DFT results

wolframite-type gallium niobate by PBEsol, quasi-harmonic to first order -> direction-averaged linear CTE at 300 K from PBEsol 5.7 ppm/°C, PBEsol mean coefficient of linear thermal expansion (CLTE) between 300 and 1000 K 7.1 ppm/°C, GGA-PBEsol mean Grüneisen coefficient at 300 K 1.16
uranium monosilicide (space group Imma, #74) by DFT-PBE -> net magnetization 0.00 μB/atom